At the PBEsol ΔSCF on r²SCAN+rVV10 geometries level, an F atom (bonded to B) of intact adsorbed BF3 on hydroxylated m-ZrO2(-111) at a bridging OH coverage of 4.5 nm⁻² (areal coverage of 0.75 per square nanometer) (remark: not checked against measurements; a bond of the surface opens) shows a core-level F 1s binding-energy shift (relative to F bonded to B in gaseous BF3) of -3.51 eV.
According to HSE06 on r²SCAN geometries, a Zn atom (bonded to 4 O; 3.24 Å from the defect) at interstitial H (charge -1; as a hydroxyl; nearest metals Zn at 2.4 Å, Zn at 2.4 Å, Zn at 2.5 Å, Zn at 2.6 Å and Ga at 2.7 Å) in amorphous ternary oxide containing gallium and zinc in a mole ratio of 1 to 1 (remark: such values missed their lab check; a learned potential made the glass; metals trap two of the electrons; includes a lasting rearrangement of the glass) has a quadrupole coupling C_Q of ⁶⁷Zn of -15.8 MHz.
At the optB88-vdW//rev-vdW-DF2 level, SiHI2 adsorbed on (112)-oriented, Si-terminated tetragonal WSi2 after prior adsorption of 5.6 I atoms/nm² (lateral cell area: 1.24 nm²) (remark: the same calculation in rev-vdW-DF2 missed its lab check on clean surfaces; the surface itself rearranges; the layer rearranges into a higher form than its reference, and a lower one may exist; an adsorbed state may be short-lived; the layer has a lower arrangement that the search missed; may include a further rebuilding of the surface) shows a change in adsorption energy from the clean surface (positive if weaker) of 1.44 eV.
According to HSE06+D3(BJ), S substituting for O near the interface of amorphous HfO2 on single-layer MoS2 (at a depth of 5.5 Å in amorphous HfO2 from interface 2, 3-fold coordinated by Hf) (remark: one site in one model; not converged with the cell's size; its depth differs with its charge; this method missed its lab check) has an effective correlation energy U (charge +3) of -1.19 eV, an effective correlation energy U (charge +2) of 1.68 eV and an effective correlation energy U (charge +1) of -1.28 eV.
According to r²SCAN ΔSCF on HSE06 geometries, an O atom (bonded to 1 H at 0.96 Å and 2 Hf at 2.12 to 2.16 Å; bonded to the added H; 0.2 Å into the monoclinic HfO2 from the interface) at an O vacancy with added 2 H (charge +4; 0.1 Å into the amorphous SiO2 from the interface) in a stack of interface model of monoclinic HfO2(001) on a-SiO2 (remark: atoms' shifts narrowly missed their lab check; one small model of the interface; the passivant doesn't stay bonded at the defect) has a core-level O 1s binding-energy shift (relative to the mean line inside the monoclinic HfO2 without the defect) of 3.34 eV.
According to DFT-HSE06, interstitial O near the interface of HfO2 on Si(001) (0.7 Å into the Si from interface 1, the upper (001) face of Si against HfO2, bonded to 2 Si at charge 0, bonded to 1 Hf + 2 Si at charge -2) (remark: one site in one model; one charge is only metastable; this method missed its lab check) has a transition level above valence band of Si (0/-2) of 1.49 eV, a transition level below conduction band of Si (0/-2) of -0.37 eV, a transition level above valence band of amorphous HfO2 (0/-2) of 3.67 eV and a transition level below conduction band of amorphous HfO2 (0/-2) of 1.88 eV.
At the DFT-r2SCAN level, vacancy-assisted osmium migration in ruthenium monosilicide (RuSi) in Pm-3m (substituting for Ru, as a complex with a vacant Ru site) (remark: not checked against measurements) shows a solute-vacancy binding energy (positive if they attract) of 0.05 eV.
According to harmonic transition-state theory on RPBE//rev-vdW-DF2, the reaction Ir(MeCp)(cod)* → Ir(cyclo[C(CH2)CHCHCHCH])(cod)* + H* on Ir(111) precovered with 5.0 O per nm² (1.61 nm² cell, cod: 1,5-cyclooctadiene) (remark: any barrier to entering the layer is left out; may be too fast, as any rise to the separated fragments isn't counted) has a log10 of the reaction probability per collision from the gas (300 °C, if the layer doesn't block it) of -15.0.
According to harmonic transition-state theory on optB88-vdW//rev-vdW-DF2, the reaction H2O* + O* → 2 OH* on Al/Rh-terminated RhAl(110) precovered with 6.9 Al(CH3) per nm² (1.01 nm² cell) (remark: the same calculation in rev-vdW-DF2 missed its lab check on clean surfaces' barriers; the surface itself rearranges; the layer rearranges into a higher form than its reference, and a lower one may exist; an adsorbed state may be short-lived) has a log10 of the backward rate constant in s⁻¹ (300 °C, per site at unit coverages) of 1.4.
At the rev-vdW-DF2 level, SiH4 adsorbed on Si-terminated CoSi2(111) precovered with 3.4 acac per nm² (1.49 nm² cell, acac: acetylacetonate) (remark: this method missed its lab check on clean surfaces; the surface itself rearranges; the layer rearranges into a lower form than its reference; the layer has a lower arrangement that the search missed) shows an adsorption energy (negative if bound) of -0.20 eV.
According to rev-vdW-DF2, SiCH3 bound to the Si-terminated (210) face of HfSi (unit cell with b < c < a) has a net Bader charge on the adsorbate of -0.39 e, a work function change on adsorption (one adsorbate per 1.07 nm²) of -0.24 eV and a highest harmonic wavenumber of the adsorbate of 3024 cm-1.
According to HSE06 at r²SCAN's lattice, hafnium-site magnesium adjacent to hafnium-site silicon in hafnia (HfO2) in Pca21 (charge -3, C1 symmetry, local vibrational mode: the 2nd highest of 2, mainly a stretch of O-Si) (remark: its lab check passed, but had no case like this; may lie within the host's longitudinal optical band) has a harmonic wavenumber of 831 cm-1.
According to harmonic transition-state theory on r²SCAN+rVV10//rev-vdW-DF2, the elementary step Al(C2H5)3F* → Al(C2H5)3* + F* at the Al/Ru-terminated (110) surface of RuAl (remark: the same calculation in rev-vdW-DF2 missed its lab check on barriers; a bond is so stretched that an adsorbate may be little more than its pieces; the slab's lower magnetic state isn't used) has a log10 of the forward rate constant in s⁻¹ (200 °C) of 9.3, a log10 of the forward rate constant in s⁻¹ (300 °C) of 9.9 and a log10 of the forward rate constant in s⁻¹ (400 °C) of 10.3.
At the DD-r²SCAN level, lanthanum-site antimony in A-type lanthana (M_tot = 0 μ_B at q = 0, M_tot = 1 μ_B at q = -1) (remark: one charge is never the lowest (negative U); from an extrapolated curve; such values missed their lab check) shows a relaxation energy (charge -1, from the geometry of charge 0) of 1.99 eV and a Huang Rhys factor (charge -1, from the geometry of charge 0) of 94.
According to DFT-r2SCAN, oxygen-site nitrogen adjacent to lanthanum-site strontium in rhombohedral perovskite LAO (charge +2, C1 symmetry, local vibrational mode: the highest of 3 found about its light atoms) has a share of the mode's kinetic energy (on the defect's N) of 0.44, a share of the mode's kinetic energy (on an Al 1.83 Å from the defect's N) of 0.16, a share of the mode's kinetic energy (on a nearby O) of 0.14, a share of the mode's kinetic energy (on an O 1.46 Å from the defect's N) of 0.13, a share of the mode's kinetic energy (on an O 1.51 Å from the defect's N) of 0.08 and an angle of the motion from the c axis (for the defect's N) of 61 degrees.
According to DFT-r2SCAN, O diffusion along the Σ27 (115)[1-10] symmetric tilt grain boundary in fcc Cu (remark: this method missed its lab check) has an energy of the substitutional O above the most stable state of O there of 0.52 eV and an energy of the interstitial O above the most stable state of O there of 0.00 eV.
At the r²SCAN+rVV10 on r²SCAN geometries level, an isolated Ag atom dissolved in borosilicate glass (B/Si = 4/15) (charge: 0, configurational average over supercells) (remark: not checked against measurements; the glass is a bond-switching model) shows a barrier to migrate 10 Å from its lowest site of 0.35 eV.
At the HSE06 (partly with r²SCAN force constants) + T-matrix and Boltzmann transport level, indium-site vanadium in indium arsenide (InAs) (defect conc. 1E20/cm³, zero charge, 2 unpaired e⁻) (remark: the same calculation in r2SCAN missed its lab check; leaves out scattering by the defect's spin or reorientation) shows a reduction of the lattice thermal conductivity at 300 K of 26 % and an added thermal resistivity at 300 K of 13 m K/kW.
At the r²SCAN+rVV10 level, Hf single atom on free-standing 1H-phase MoS2 monolayer with one Re dopant occupying one Mo site (at the saddle point for penetration through the sheet) shows a shortest Hf-Mo distance of 2.91 Å and a deformation energy of the sheet of 7.64 eV.
At the HSE06-D3(BJ)//r²SCAN+rVV10 level, the reaction O-GaEt2* + O → O-GaEt(CH2CH2)* + OH (hydrogen abstraction by a radical; following O-H* + GaEt3 → O-GaEt2* + C2H6; the grafted Ga is bonded to one O and one OH of the surface) on α-cristobalite SiO2(101) with 4.9 single silanols per nm² (1.63 nm² cell) (remark: not checked against measurements) shows a reaction energy (from the separated reactants to the separated products) of -0.26 eV.
At the DFT-r2SCAN level, an O atom (bonded to 4 Zn; 3.69 Å from the defect) at an O vacancy holding two H (charge +2; as one H on metal and a hydroxyl; the missing O was bonded to 1 Ga and 3 Zn; nearest metals Ga at 1.7 Å, Zn at 2.3 Å, Zn at 2.8 Å, Zn at 3.0 Å and Zn at 3.4 Å) in amorphous ternary oxide containing gallium and zinc in a mole ratio of 1 to 2 (remark: such values missed their lab check; a learned potential made the glass) shows a quadrupole coupling C_Q of ¹⁷O of 2.70 MHz and a field-gradient asymmetry η of 0.62.
According to LAK on r²SCAN geometries, an O atom (bonded to 1 In and 2 Ga; to 2 In and 2 Ga without the defect; 2.51 Å from the defect) at an O vacancy (charge +2; the missing O was bonded to 3 In and 1 Ga; nearest metals In at 2.3 Å, Ga at 2.4 Å, In at 2.6 Å, In at 2.8 Å and In at 3.8 Å) in amorphous In-Ga oxide (In:Ga = 1:1) (remark: such values missed their lab check; a learned potential made the glass) has a quadrupole coupling C_Q of ¹⁷O of 3.61 MHz.
According to HSE06 on r²SCAN geometries, an O atom (bonded to 2 In and 2 Zn at 1.91 to 2.20 Å) in amorphous ternary oxide containing indium and zinc in a mole ratio of 1 to 5 (quenched sample no. 4, free of defects) (remark: such values missed their lab check; a learned potential made the glass; the sign means little, as η is near 1) has a quadrupole coupling C_Q of ¹⁷O of 1.33 MHz.
At the DFT-r2SCAN level, an O atom (bonded to 2 In and 1 Zn; 3.20 Å from the defect) at an O vacancy with one H 2.3 Å away (charge -1; as H on metal; the missing O was bonded to 1 In and 3 Zn; the metals nearest to the vacant site are In at 1.5 Å, Zn at 1.7 Å, Zn at 1.9 Å, Zn at 2.4 Å and Zn at 3.4 Å) in amorphous ternary oxide containing indium and zinc in a mole ratio of 1 to 1 (remark: such values missed their lab check; a learned potential made the glass; it may ionize in a larger cell; metals trap two of the electrons, and in HSE06 such forms are almost never as stable as charge +1) shows a quadrupole coupling C_Q of ¹⁷O of 3.67 MHz and a field-gradient asymmetry η of 0.42.
At the PBEsol ΔSCF on r²SCAN+rVV10 geometries level, a C atom (bonded to 3 H and O) of intact adsorbed MeOH on pristine wurtzite ZnO(10-10) (areal coverage of 0.75 per square nanometer) shows a core-level C 1s binding energy (from the vacuum level of the adsorbate-free surface, calibrated to one measured line) of 291.67 eV.
At the r²SCAN+rVV10 level, a parallel bilayer of GaSe with its upper layer shifted 1/6 of the cell's long diagonal from AbbA AbbA stacking (at -4% biaxial strain, sites lettered from the bottom, anions in capitals, AbbA BccB is at 1/3) (remark: not checked against measurements) shows an energy relative to AbbA BccB stacking of 33.94 meV per unit cell, an interlayer spacing between the facing atomic planes of 3.685 Å and an electrostatic potential step (vacuum above minus below) of -2.2 mV.
According to DFT-r2SCAN, C replacing Si at the NiSi2(111)/TiN(111) coincidence interface (Si-terminated NiSi2, N-terminated TiN) (one impurity atom per 0.88 nm², near-coincidence match of 7:12 surface cells, in-plane rotation 10.9°, misfit accommodated by straining TiN -2.8% and -2.8%) (remark: not checked against measurements; an idealized interface, with no sites tried inside the TiN; the fracture surfaces are metastable; the conductor would break within itself first) has a free-surface segregation energy from its most stable form, off the lattice sites beside an empty Si site, in bulk NiSi2 (negative if bound) (solute on the NiSi2 fracture surface) of -2.62 eV.
According to rev-vdW-DF2//r²SCAN+rVV10, the reaction H2O(g) + Cl* → OH* + HCl(g) (exchange with a surface group; the molecule's H atom bonds to the surface group's Cl atom, and the rest of the molecule stays on the surface) at a surface Ga atom on GaN(0001) with co-adsorbed H on surrounding sites (75% H coverage of the top-layer atoms, H bonded to a neighbouring Ga, lateral cell area 1.05 nm²) (remark: not checked against measurements; no saddle was found) has an activation barrier (from the adsorbed state) of 2.23 eV.
According to DD-PBE0 on HSE06 geometries, silicon-site arsenic adjacent to carbon-site chlorine in 4H-silicon carbide in P63mc (4H polytype, charge +1, spin 1/2, on the hexagonal site of C and the hexagonal site of Si, about Cs symmetry, nucleus: As with 3 C at 1.91 Å and 3 Si at 2.51 Å, part of the defect, 4.23 Å from the atom with the most spin) has a quadrupole coupling eQVzz/h of ⁷⁵As of -203 MHz and a net spin on the atom (in its Voronoi cell) of 0.001 electrons.
According to harmonic transition-state theory on RPBE//rev-vdW-DF2, the reaction SiH2Cl2* → SiH2Cl* + Cl* on Ni/Si-terminated NiSi(111) precovered with 1.9 (EtCp) per nm² (1.54 nm² cell) (remark: an adsorbed state may be short-lived; only an estimate, as no saddle converged; the reactant is unbound in this method, so this means little) has a log10 of the forward rate constant in s⁻¹ (200 °C) of 10.1, a log10 of the forward rate constant in s⁻¹ (300 °C) of 10.3 and a log10 of the forward rate constant in s⁻¹ (400 °C) of 10.5.
At the ωB97X-D3(BJ) level, the transition state of the gas-phase ligand exchange Ni(CH2CHCH2)Cp + BCl3 → NiCpCl + BCl2CH2CHCH2 (triplet path) shows a B-C distance (forming bond) of 2.70 Å and a B-C Mayer bond order (forming bond) of 0.20.
According to DFT-r2SCAN, P21/c Hf0.5Zr0.5O2 co-doped with 12.5% La and 6.25% Ti on the cation sublattice, charge-compensated by vacancies on 3.12% of O sites (zero pressure, one Hf13Zr13La4Ti2O62 SQS) (remark: not checked against measurements) has a mean optical permittivity of 4.73.